According to hybrid DFT (HSE06), an antimony dopant on a tellurium site in antifluorite potassium telluride has a (+1/0) donor level above the valence band of 0.57 eV, a donor ionization energy (+1/0) of 2.43 eV, an acceptor ionization energy (0/-1) of 2.00 eV and a (0/-1) acceptor level below the conduction band of 1.00 eV.
According to DFT (r2SCAN), a (001)-oriented surface of SrCuSn2 (space group Cmcm) (terminated by SrCuSn2 over SrCuSn2) has a mean of the two principal surface stresses (tension positive) of 1.9 N/m.
According to r2SCAN+rVV10, a (001)-oriented surface of ZnIn2SnSb4 (space group I-42m) (terminated by a half-occupied layer of Sb over 2 In, from the bulk band edges) has an E_vac − E_CBM of 4.5 eV.
At the DFT (r2SCAN) level, a (010)-oriented surface of α-magnesium pyrophosphate (terminated by Mg over Mg and 2 O) shows a shift of the outer Mg atoms toward the vacuum, relative to the slab midplane of -0.31 Å.
According to r2SCAN+rVV10 with HSE06 band edges, antisite thulium on the cesium sublattice in CsTmZnTe3 (space group Cmcm) (remark: further charges may be stable) has a zero-phonon energy for hole capture at a centre of charge +1 of 1.23 eV, a Franck-Condon shift d_FC for capture of a hole by a center of charge +1 of 0.25 eV, an average phonon energy for hole capture in charge state +1 of 15 meV, a lower-bound Huang-Rhys factor for capture of a hole by the defect with charge +1 of 16.3, a ΔE_b (classical, nonradiative hole capture, q = +1) of 0.98 eV and a peak emission energy E_em for hole capture at charge +1 (if radiative) of 0.99 eV.
According to DFT (r2SCAN), a (10-10)-oriented surface of MgZnSnF6 (space group P312) (terminated by SnF2 over Mg, from the bulk band edges) has an IP of 6.5 eV.
At the r2SCAN+U level, a (100)-oriented surface of Ca2MoO4 (space group Pbca) (terminated by O over O and Ca2Mo) shows a surface energy per unit area of 1.2 J m⁻².
According to r2SCAN+rVV10, a (01-1)-oriented surface of Nd(NH2SO3)3·2H2O (space group P-1) (terminated by O (out of HO) over H, H (out of HO) and HSO, from the bulk band edges) (remark: 4f levels left out) has an IP of 8.1 eV.
According to DFT (r2SCAN), NaAg2 (space group Fd-3m) has an Ag–Ag nearest-neighbor distance of 2.80 Å and a Na–Ag nearest-neighbor distance of 3.28 Å.
At the hybrid DFT (HSE06) level, a lanthanum dopant on a calcium site in CaSe2O5 (calcium diselenite) (space group Pbca) shows a (+1/-1) transition level above the valence band of 3.39 eV and a (+1/-1) transition level below the conduction band of 1.51 eV.
At the r2SCAN+U level, the (110) surface of HfV3O9 (space group Cc) (ending in O over O, O and HfVO and, on the other side, ending in V over O) shows a γ_avg of 0.70 J m⁻² and a mean tensile surface stress τ (in-plane average) of 0.1 N/m.
At the hybrid DFT (HSE06) level, interstitial silver (Ag(i)) diffusion in C (carbon) (space group Fd-3m) (diamond-cubic, q=+1) shows a three-dimensional migration energy of 3.83 eV.